DFT results

[PET-OMAD-S (machine-learned potential)] cubic Ta-Ti compound Ta₃Ti in Fm-3m, (110) surface plane, 7.0 Å film: surface energy = 2.31 J/m²
[PBE] cubic Sc-Pt-Zn compound Sc₂PtZn in Fm-3m, (110) surface plane, 4.6 Å film (remark: doubtful: it includes the strain energy of another functional's geometry): surface energy = 1.16 J/m²
[PBEsol] hexagonal scandium phosphide in P6₃/mmc, (11-20) surface plane, 7.4 Å film: surface energy = 1.51 J/m²
[r2SCAN] monoclinic Ga₃AlN₃P in Cm, (010) surface plane, 6.7 Å film: surface energy = 0.92 J/m²
[PBEsol] MgCuAl2 in Cmcm, (001) surface, 3.5 Å film: surface energy = 1.61 J/m²
[revPBE] tetragonal ZrOS in P4/nmm, (101) surface, 9.3 Å film (remark: doubtful: it includes the strain energy of another functional's geometry): surface energy = 1.06 J/m²
[PBE] orthorhombic ordered Ge₀.₅Si₀.₅O₂ in P2₁2₁2, (010) surface plane, 9.4 Å film: surface energy = 1.04 J/m²
[rigid-ion Morse (force field)] monoclinic ordered Mg₀.₆Zn₀.₄O in C2/m, (100) surface plane, 13.1 Å film: surface energy = 2.77 J/m²